Simulation summary

With r2SCAN+U, we obtain for Ba5Ho8Mn4O21 (I4/m, No. 87) an electron effective mass in the ab plane of 13 m_e and an electron effective mass along the c axis of 1.4 m_e.